{"compound": "BaAg₂SnS₄", "space_group": "I222", "system": "(010) surface, t_film = 10.7 Å", "method": "DFT-LDA", "ionisation energy [eV]": 5.61}
{"compound": "WSeTe", "space_group": "P6₃mc", "system": "2D sheet, 3L", "method": "PBE+D3(BJ)", "remark": "doubtful", "ionisation energy [eV]": 5.27}
{"compound": "rubidium auride", "space_group": "Pm3̄m", "system": "(110) surface, t_film = 14.8 Å", "method": "TPSS", "ionisation energy [eV]": 3.46}
{"compound": "δ-gallium selenide", "space_group": "P6₃mc", "system": "2D sheet, 4L", "method": "DFT-LDA", "remark": "doubtful", "ionisation energy [eV]": 5.46, "experimental value": "GaSe (phase not stated): ionisation energy 5.4 eV"}
{"compound": "CuBiSCl₂", "space_group": "Cmcm", "system": "(100) surface, t_film = 4.0 Å", "method": "PBEsol+D3", "ionisation energy [eV]": 6.17}
{"compound": "vacancy-ordered double perovskite cesium zirconium iodide", "system": "(111) surface, t_film = 6.7 Å", "method": "SCAN", "ionisation energy [eV]": 5.96}
{"compound": "pyrite palladium diselenide", "system": "(110) surface, t_film = 4.5 Å", "method": "optB88-vdW", "ionisation energy [eV]": 5.21}
{"compound": "GeHfO₄", "space_group": "Cmmm", "system": "(100) surface, t_film = 9.8 Å", "method": "WC", "ionisation energy [eV]": 7.75}